Within r2SCAN+rVV10, the reaction Si-O + HF → Si-F + H-O of one molecule with one Si-O bond in Y2Si2O7 in the amorphous state (at one 1.57 Å bond picked for a low transition state, with the attacked Si bonded to 4 O, and the leaving O to 1 Si and 2 Y at angles of 125° and 140° to the bond, at the transition state) (remark: a learned potential made the glass; other bonds change too; the highest of 2 saddles; the attacked bond doesn't fully break) is found to have a ν_imag (rest of the glass frozen) of 205 1/cm, a Si(attacked)–O(leaving) distance of 1.58 Å, a Si(attacked)–F(molecule) distance of 3.07 Å, an internuclear distance r from the transferred H to the F of the attacking molecule of 0.99 Å and a distance of the transferred hydrogen atom from the leaving oxygen atom of 1.58 Å.
Within HSE06 hybrid DFT, the (Mg_{Al} + Mg_{Al}) complex in alpha-Al2O3 (lowest-energy structure taken separately for each charge) (remark: the spin is unsure; not checked against measurements) is found to have a (1+/0) thermodynamic transition level above the valence band edge of 0.19 eV, a pressure dependence of the (+1/0) level above EV, d(ET − EV)/dP of -9 meV/GPa and a pressure derivative of the (+1/0) level depth below the conduction-band minimum of 60 meV/GPa.
an O vacancy near the amorphous SiO2/β-Ga2O3(010) interface (at a depth of 0.4 Å in amorphous SiO2 from interface 1, with 2 Ga and 1 Si nearest neighbors) was studied in HSE06 hybrid DFT (remark: one site in one model; not converged with the cell's size; this method missed its lab check), where its U_eff (q = +1) equals -1.32 eV.
atomic H on the stepped Rh(211) surface (the most weakly bound atom of an adsorbed layer of 15.5 H atoms/nm² (11 per cell), with the others left on the surface, most stable site) was studied in rev-vdW-DF2, where its vertical position of H above the clean surface's outermost atoms equals -0.23 Å, its H–Rh NN distance equals 1.82 Å, its r(H···H) to the closest other H in the layer equals 2.46 Å and its Bader charge on H equals -0.09 e.
Mg on Ti's site next to Mg on Ti's site in rutile TiO2 (space group P42/mnm) (charge -1, spin 1/2, about C1 symmetry, nucleus: O with 1 O at 1.32 Å, 2 Mg at 2.03 to 2.25 Å and 1 Ti at 2.56 Å, 1.32 Å from the atom with the most spin) was studied in PBEsol on HSE06 geometries (remark: this charge is never the stable one; the sign means little, as η is near 1), where its electric quadrupole interaction constant eQV_zz/h of O-17 equals 14.5 MHz.
The (F_{O} + Ga_{Mg}) complex in Mg1 O1 (charge 0, atom: Ga with 5 O at 2.10 to 2.29 Å and 1 F at 2.55 Å, part of the defect) was studied in r2SCAN meta-GGA, where its ground-state partial charge on gallium from Bader analysis equals 0.73 e.
Within r2SCAN meta-GGA, C_{O} in m-ZrO2 (O site in a shell of 3 Zr, mean radius 2.09 Å, charge states +4 and +3 with net moments of 0 μB and 1 μB respectively) (remark: it has rearranged away from the named sites; this method missed its lab check) is found to have a (4+/3+) thermodynamic transition level above the valence band edge of 1.78 eV and a (4+/3+) thermodynamic transition level below the conduction band edge of 2.37 eV.
The ligand transfer F* + TiCl4 → Cl* + TiFCl3, which hands Cl to a top Zr atom (originally bonded to 6 F) on ZrF4(-111) in the β phase (1.80 nm² supercell) was studied in HSE06-D3(BJ)//r2SCAN+rVV10 (remark: not checked against measurements), where its initial-state adsorption energy E_ads (negative values indicate binding) equals -0.61 eV, its ΔE_rxn (separated reactants → separated products) equals 0.05 eV, its energy of reaction from the isolated reactants to the adsorbed products, without desorption equals -0.64 eV and its ΔE_des of the gaseous product equals 0.70 eV.